Calculated properties

Compound & Space group & Case & Theory & Remark & Work function φ [eV] \\
\hline
Mg$_{2}$Y$_{3}$Sc & - & slab cut parallel to the (101) plane, about 14 Å thick ({301} on the underlying tetragonal axes), with Li for the outermost Mg & DFT (r2SCAN) & - & 3.1 \\
Ca$_{4}$Sn$_{2}$N (001) & #141 & 14.3 Å film & DFT (LDA) & - & 3.5 \\
La3Pd2Au3 & Cmcm & (110) surface, 7.7 Å film & DFT (r2SCAN) & - & 3.1 \\
Zr3Mn3Ge2Si & P-62m & (10-10) surface, 22.7 Å film & hybrid DFT (HSE06) & doubtful & 3.5 \\
Sc$_{3}$SiN & - & slab cut parallel to the (100) plane, about 9 Å thick (on the ordered crystal's own axes), with Lu for the outermost Sc & optB88-vdW & - & 2.6 \\
LaCoSi$_{3}$ (100) & #107 & 8.3 Å film & WC & - & 3.7 \\
La$_{3}$PSe$_{2}$ (010) & #12 & 6.4 Å film & r2SCAN+SOC & doubtful & 2.5 \\
TaPtS$_{2}$Se$_{2}$ & #8 & ultrathin sheet, 4 layers & HSE06+D3(BJ) & doubtful & 4.7 \\
orthorhombic palladium monogermanide (110) & - & 7.6 Å film & DFT (PBEsol) & - & 4.5 \\
Y$_{2}$Ni$_{2}$Ga (010) & #71 & 13.2 Å film & hybrid DFT (HSE06) & - & 3.5 \\
HfRuPdGa & I-4m2 & (100) surface, 10.5 Å film & r2SCAN+rVV10 & - & 4.3 \\
TaNbNi (100) & #70 & 5.0 Å film & r2SCAN+SOC & - & 4.3 \\
Rh2Au3Zn4 & P-3m1 & (10-10) surface, 3.7 Å film & DFT (PBEsol) & - & 4.7 \\
MgNi$_{6}$Ge$_{6}$ (10$\bar{1}$1) & #191 & 7.6 Å film & DFT (r2SCAN) & - & 4.7 \\
Ni5Ge & - & (100) film, about 11 Å thick, with Pd for the outermost Ni & DFT (PBEsol) & - & 4.7 \\
La$_{2}$YSc (11$\bar{2}$0) & #160 & 7.0 Å film & DFT (PBEsol) & - & 2.9 \\